YH2Cl (P6/mmm), Se substituting for Cl, 25% Se substitution by DFT (PBEsol) → calculated energy gap between occupied and unoccupied states 0.000 eV
Sn2GeS3Se3 (P3m1) by optB88-vdW → calculated energy gap between occupied and unoccupied states 0.200 eV
Bi2S3O12 (C2/c), As substituting for O (site 1 of 6), 1/24 substitution by r2SCAN meta-GGA → calculated energy gap between occupied and unoccupied states 1.619 eV
NaHgBiF6 (P3), neutral H interstitial, 27-atom cell by LC-ωPBE → calculated energy gap between occupied and unoccupied states 6.542 eV, net spin magnetisation per cell 1 μB, maximum site-projected spin moment 0.363 μB
GeCu2O4 (C2/c), Fe substituting for Ge, 1/4 substitution by DFT (PBEsol) (remark: doubtful: the cell isn't fully relaxed) → calculated energy gap between occupied and unoccupied states 0.020 eV
Pt4TiS10 (P-3m1), neutral vacancy on the Pt sublattice (site 2 of 2), periodic cell with 45 atoms by vdW-DF-cx → calculated energy gap between occupied and unoccupied states 0.000 eV
ordered Ga0.625Al0.375As0.25Sb0.75 (Pm), Se substituting for As (next to 2 Al and 2 Ga), 1/4 substitution by vdW-DF2 → calculated energy gap between occupied and unoccupied states 0.000 eV
Zr2BiNaO6 (R3), N substituting for O (4-fold site), 1/18 substitution by DFT (PBEsol) → calculated energy gap between occupied and unoccupied states 0.394 eV
Al3Ga4N3P4 (Cm), neutral vacancy on the Al sublattice (next to 1 N), periodic cell with 42 atoms by r2SCAN meta-GGA → calculated energy gap between occupied and unoccupied states 0.000 eV
PdRuGeSi (Pmn21), Zn substituting for Si, 1/8 substitution by DFT-LDA → calculated energy gap between occupied and unoccupied states 0.000 eV
wolframite-type MoMgO4, P substituting for O (next to 1 Mg and 2 Mo), 6.25% P substitution by TPSSh → calculated energy gap between occupied and unoccupied states 1.142 eV, net spin magnetisation per cell 1 μB, maximum site-projected spin moment 0.759 μB
ordered HgSn0.5Ge0.5As2 (I-4) by HSE06 hybrid DFT → calculated energy gap between occupied and unoccupied states 0.030 eV
Sc4H11F (Cm), neutral vacancy on the H sublattice (site 7 of 11), periodic cell with 32 atoms by HSE06 hybrid DFT → calculated energy gap between occupied and unoccupied states 0.000 eV
GeSi8C (Cm), Al substituting for Ge, 1 in 4 by HSE06 hybrid DFT → calculated energy gap between occupied and unoccupied states 0.000 eV
TiS3 (P21/m), I substituting for S (site 1 of 3), 4.17% I substitution by SCAN+rVV10 → calculated energy gap between occupied and unoccupied states 0.000 eV
2H-MoSe2, Au substituting for Mo, 25% Au substitution by rMS-RPBEl → calculated energy gap between occupied and unoccupied states 0.000 eV